Within HSE06, Sc on Hf's site near the interface of amorphous HfO2 on amorphous SiO2 (0.0 Å into the amorphous HfO2 from interface 2, at a site bonded to 7 O) (remark: one site in one model; shallow levels aren't counted; a charge that is stable in HSE06 wasn't tried in r2SCAN) is found to have a stable charge state q at EF = EV (amorphous HfO2) of 1 e and a stable charge state at the CBM of amorphous HfO2 of -1 e.